Computed values

Calculations on Cs1 Mn1 Na2 O4 [#121] with r2SCAN+U yield a volume of 16.5 A^3/atom.
Calculations on Al3 Ba2 Ir2 [#12] with r2SCAN yield a volume of 23.4 A^3/atom.
Calculations on B1 C1 Fe1 Hf1 [#129] with r2SCAN yield a volume of 10.6 A^3/atom.
With r2SCAN, we obtain for Ba1 In1 Sn1 Zn2 [#129] a volume of 25.4 A^3/atom.